Simulation summary

InGaSeTe, sheet; PBEsol; average in-plane Young's modulus of the sheet: 55.10 N/m
SnSiO4 (F-43m); PBE; mean high-frequency relative permittivity: 2.229
TaNbVSi6 (P2, #3); SevenNet-l3i5 (machine-learned potential) (remark: without LO-TO splitting); highest optical phonon frequency at Γ: 402 cm^-1
W3MoS8 (Imm2), +1.6% biaxial strain in the (010) plane; MACE-MPA-0+D3(BJ) (machine-learned potential); cell volume per atom: 18.4 Å^3/atom
SnCl2, sheet; PBEsol; mean nearest-neighbour (NN) spacing: 2.842 Å; vertical distance between the top and bottom atoms: 3.002 Å; unit-cell parameter a: 4.180 Å; ⟨d⟩ from the Sn site to its 6 NNs: 2.842 Å
BaCaNb2O6 (P4/mmm, #123); SevenNet-0 (machine-learned potential) (remark: without LO-TO splitting); highest optical phonon frequency at Γ: 658 cm^-1
RbKLa2Se4 (C2/m, #12); PET-OMat-S+D3(BJ) (machine-learned potential); formation enthalpy: -1.83 eV atom⁻¹
cubic perovskite lanthanum aluminum oxide, -1.2% biaxial strain in the (111) plane; rSCAN; effective mass of electrons: 0.54 m₀